First-principles data

* a 4-atom Nb cluster on a free monolayer of MoS2, with one top S in 16 missing, lowest form found, unreacted with the surface: HSE06+D3(BJ)//r²SCAN+rVV10 (remark: the same calculation in r2SCAN+rVV10 missed its lab check; each separated part has a vacancy of its own; rests on an intact structure that is metastable against reacting with the surface; the flat form isn't level) binding energy per atom relative to isolated adatoms (positive = bound) -0.89 eV, E_2 + E_2 − E_N (adsorbed clusters, N the total number of atoms) -0.84 eV
* Fe_3/h-BN monolayer, lowest total energy among the structures sampled, no cluster-surface reaction: r²SCAN+rVV10 (remark: this method missed its lab check) binding energy per atom relative to isolated adatoms (positive = bound) 1.35 eV, energy cost of splitting off one atom as an isolated adatom 2.42 eV, excess energy per atom relative to the bulk metal 3.15 eV, per-atom atomization energy of the supported cluster, to free atoms and the bare surface 1.74 eV